Computed values

Calculations on monoclinic Cs₂Cu₂CdBr₆ (space group C2/m) with r²SCAN+rVV10 yield a mean Bader basin volume V_Bader of Cs of 39.0 Å^3, a mean Bader basin volume V_Bader of Cu of 15.4 Å^3, a mean Bader basin volume V_Bader of Cd of 17.1 Å^3 and a mean Bader basin volume V_Bader of Br of 36.3 Å^3.
Calculations on Y2ZrInO (space group P4/mmm) with r2SCAN yield an Y-4d N(EF) per eV per Y atom of 0.63, a Zr-4d N(EF) per eV per Zr atom of 0.92, an In-5s N(EF) per eV per In atom of 0.014, an In-5p N(EF) per eV per In atom of 0.11 and an O-2p N(EF) per eV per O atom of 0.043.
With r2SCAN, we obtain for monoclinic La₃Co₃Au (space group P2₁/m) an Au 5d orbital occupancy per atom of 9.6 and a normalized first moment of the occupied Au 5d projected density of states about EF of -4.94 eV.
With r²SCAN+U, we obtain for CaVP2O7 (space group P-1) a me* at 16° from [11−1] of 0.52 m₀, a me* at 26° from [1−11] of 0.54 m₀ and a me* at 16° from b of 0.63 m₀.